| formula | symmetry | system | theory | remark | result |
|---|---|---|---|---|---|
| monoclinic Fe2 Ni1 | C2/m, #12 | - | MEAM (force field) | doubtful: it relaxed to a cell whose proportions differ from the given one's by over 8% | shear modulus (Hill average) 57.36 GPa; Young's modulus (Hill average) 154.9 GPa; highest zone-centre vibration of the computed cell 269.4 cm⁻¹; Poisson's ratio (Hill average) 0.350; longitudinal speed of sound in a polycrystal 5.547 km/s; transverse speed of sound in a polycrystal 2.662 km/s |
| monoclinic Ga1 P4 Sb3 | Cm, #8 | - | DFT-PBEsol | - | shear modulus (Hill average) 29.01 GPa; Young's modulus (Hill average) 69.55 GPa; Poisson's ratio (Hill average) 0.199; longitudinal speed of sound in a polycrystal 3.763 km/s; transverse speed of sound in a polycrystal 2.307 km/s; elastic Debye temperature 273.6 K |
| trigonal Sb1 Te1 | P-3m1, #164 | - | rVV10 | - | shear modulus (Hill average) 22.22 GPa; Young's modulus (Hill average) 55.49 GPa; elastic constant C11 74.26 GPa; elastic constant C12 20.06 GPa; elastic constant C13 25.83 GPa; elastic constant C33 45.89 GPa |
| hexagonal Mo3 S8 Ti1 | P-6m2, #187 | - | GFN1-xTB (tight binding) | doubtful: it relaxed to a cell whose proportions differ from the given one's by over 8% | shear modulus (Hill average) 20.87 GPa; Young's modulus (Hill average) 55.43 GPa; elastic constant C11 143.7 GPa; elastic constant C12 46.78 GPa; elastic constant C13 13.34 GPa |
| tetragonal Al1 In2 P1 Sb2 | I-4m2, #119 | at the lattice parameters of In2AlAsSb2 | DFT-PBEsol | - | shear modulus (Hill average) 25.85 GPa; Young's modulus (Hill average) 64.98 GPa; elastic constant C11 83.73 GPa; elastic constant C12 17.58 GPa; elastic constant C13 32.42 GPa; elastic constant C33 68.12 GPa |
| cubic In1 Ni1 Sn1 | F-43m, #216 | - | PET-OMat-S (machine-learned potential) | - | shear modulus (Hill average) 34.57 GPa; Young's modulus (Hill average) 90.37 GPa; elastic constant C11 130.9 GPa; elastic constant C12 51.66 GPa; elastic constant C44 31.55 GPa; Poisson's ratio (Hill average) 0.307 |
| trigonal Cd2 Hg1 S2 Se1 | P3m1, #156 | - | Stillinger-Weber (force field) | - | shear modulus (Hill average) 31.76 GPa; Young's modulus (Hill average) 81.13 GPa; elastic constant C11 105.5 GPa; elastic constant C12 40.23 GPa; elastic constant C13 36.23 GPa; elastic constant C33 109.8 GPa |
| tetragonal Ca1 O2 S1 Zr1 | P4/mmm, #123 | - | MACE-MPA-0 (machine-learned potential) | - | shear modulus (Hill average) 41.07 GPa; Young's modulus (Hill average) 104.7 GPa; elastic constant C11 267.3 GPa; elastic constant C12 70.07 GPa; elastic constant C13 33.55 GPa; elastic constant C33 62.66 GPa |
| cubic C1 O4 Si1 | F-43m, #216 | - | DFT-PBEsol | - | shear modulus (Hill average) 67.98 GPa; Young's modulus (Hill average) 181.7 GPa; elastic constant C11 239.2 GPa; elastic constant C12 158.4 GPa; elastic constant C44 96.30 GPa |
| WMoSe4 | P-6m2 | - | optB88-vdW | - | shear modulus (Hill average) 31.04 GPa; Young's modulus (Hill average) 76.61 GPa; elastic constant C11 173.3 GPa; elastic constant C12 41.52 GPa; elastic constant C13 11.80 GPa |
| trigonal Ge4 Pb1 Si3 | P3m1, #156 | - | PET-MAD-S 1.6 (machine-learned potential) | - | shear modulus (Hill average) 34.53 GPa; Young's modulus (Hill average) 87.67 GPa; elastic constant C11 111.5 GPa; elastic constant C12 39.62 GPa; elastic constant C13 35.03 GPa; elastic constant C33 129.1 GPa |
| rhombohedral Ca1 S2 Sr1 | R-3m, #166 | - | MACE-MPA-0 (machine-learned potential) | - | shear modulus (Hill average) 35.66 GPa; Young's modulus (Hill average) 87.71 GPa; elastic constant C11 98.42 GPa; elastic constant C12 28.72 GPa; elastic constant C13 34.37 GPa; elastic constant C33 95.00 GPa |
| tetragonal Mn1 Mo1 Os1 Zr1 | I-4m2, #119 | - | PET-OMat-S (machine-learned potential) | - | shear modulus (Hill average) 60.33 GPa; Young's modulus (Hill average) 163.6 GPa; Poisson's ratio (Hill average) 0.356; longitudinal speed of sound in a polycrystal 4.845 km/s; transverse speed of sound in a polycrystal 2.293 km/s; elastic Debye temperature 307.1 K |
| hexagonal Co6 Mo1 W1 | P-6m2, #187 | - | PET-OMat-S (machine-learned potential) | - | shear modulus (Hill average) 131.9 GPa; Young's modulus (Hill average) 334.8 GPa; elastic constant C11 433.3 GPa; elastic constant C12 166.2 GPa; elastic constant C13 129.7 GPa; elastic constant C33 460.4 GPa |
| orthorhombic Al7 Pt1 | Pmmm, #47 | - | MACE-MPA-0 (machine-learned potential) | - | shear modulus (Hill average) 27.64 GPa; Young's modulus (Hill average) 76.10 GPa |
| trigonal C2 Si1 Ti1 | P3m1, #156 | - | SevenNet-0 (machine-learned potential) | - | shear modulus (Hill average) 57.39 GPa; Young's modulus (Hill average) 157.3 GPa; elastic constant C11 306.8 GPa; elastic constant C12 150.2 GPa; elastic constant C13 144.6 GPa; elastic constant C33 329.9 GPa |